| Formula | Symmetry | Case | Functional | Remark | Result |
|---|---|---|---|---|---|
| Ti | P63/mmc | Si on Ti's site at the top of the slip by 1/3[-12-10] on (10-10) | DFT (r2SCAN) | this method probably overstates the magnetism | distance from Si to its nearest atom (on the site nearest the fault plane) 2.716 Å; distance from Si to its nearest atom (far from the fault) 2.784 Å |
| AlAs | F-43m, no. 216 | Si_As at the Al core of the 90° Shockley partial dislocation, Burgers vector 1/6⟨112⟩, line along ⟨110⟩, glide plane (111), core structure: glide set, with the double-period reconstruction, one defect per 16.1 Å of line | DFT (r2SCAN) | - | distance from Si to its nearest atom (in the bulk, charge -1) 2.40 Å; Löwdin charge of Si (in the bulk, charge -1) -0.43 e |